First-principles data

AuGaO$_{2}$ (#166); r2SCAN+rVV10; energy of formation: -1.4 eV/atom
LiHfSe$_{2}$ (#156); r2SCAN; energy of formation: -1.4 eV/atom
Ba$_{2}$Mg$_{14}$Pt$_{3}$ (#166); r2SCAN; energy of formation: -0.4 eV/atom
KCO2F (P21/m); PBE0; energy of formation: -1.9 eV/atom
orthorhombic Cu2GeSe3 (Imm2); r2SCAN; energy of formation: -0.3 eV/atom; vs lab value: formation enthalpy -174.5 kJ/mol (298 K, EMF)
Fe6O7F (Cm); r2SCAN+U; energy of formation: -1.7 eV/atom
Ba$_{2}$TaO$_{3}$(BO$_{3}$) (#11); r2SCAN; energy of formation: -3.1 eV/atom
AgMnCl$_{3}$ (#182); r2SCAN+rVV10; energy of formation: -1.2 eV/atom